Computed values

We ran HSE06@PBE on AgInSeS [I2_12_12_1] (+1% biaxial strain in the (010) plane) and found that its theoretical band gap is 1.04 eV.
We ran DFT-PBE on TiV4Si3 (titanium vanadium silicide) [I4/mcm] (-1.2% biaxial strain in the (001) plane) (remark: doubtful: the average over energy may be far from the value at the Fermi level itself, and can even change the other way) and found that its density of states within about 0.4 eV of the Fermi level is 0.862 states/eV per atom.
We ran DFT-PBE on ZrSnO4 (zirconium tin oxide) [Cmmm] and found that its volume is 13.1 Å³ per atom.
We ran DFT-r2SCAN on PbSiGe2 [P-4m2] and found that its density is 6.068 g/cm³, its mean distance to the nearest neighbour is 2.527 Å, its lattice constant a is 4.158 Å, its lattice constant c is 24.10 Å and its mean distance from the Pb site to its 4 nearest neighbours is 2.684 Å.
We ran DFT-PBEsol on a nanosheet of zirconium disulfide (ZrS2) and found that its electron affinity is 5.34 eV.
When Ag4AlVO6 (silver aluminum vanadium oxide) [F222] is calculated with DFT-PBE, the longest distance from V to its first shell of neighbours is 2.018 Å.
We ran DFT-PBEsol on ZrNbO4 (zirconium niobium oxide) [C2/m] (remark: without LO-TO splitting) and found that its highest zone-center phonon is 761 cm⁻¹.
We ran DFT-PBEsol on Tl2SnPbI6 (thallium tin lead iodide) [P4/m] and found that its electron effective mass is 0.16 electron masses.
We ran DFT-r2SCAN on tetragonal strontium nickel molybdate (+3% uniaxial strain along [100], other dimensions held) and found that its magnetic moment is 0.20 μB per atom.
When InSc3O6 [R3] is calculated with DFT (LDA), the electron effective mass is 0.60 electron masses.
We ran DFT (LDA) on SnSi3O8 [C2/m] (-1% uniaxial strain along [010]) and found that its theoretical band gap is 3.15 eV.
When Ga3Al3As5Sb [Cm] is calculated with MACE-MPA-0+D3(BJ) (machine-learned potential) (remark: without LO-TO splitting), the highest zone-center phonon is 364 cm⁻¹.